compound; case; theory; remark; share of the conduction band edge on Ti [%]; spin splitting of the conduction band edge (minority minus majority) [eV]
InP (F-43m) with Ti on 3.12% of the In sites (6.1×10²⁰ cm⁻³); periodic array of neutral dopants, at the undoped r2SCAN+rVV10 lattice, site symmetry -42m, no spin-orbit coupling; TASK on r²SCAN geometries; "not checked against measurements; another form is close in energy, and other methods may prefer it"; 0.4; 0.006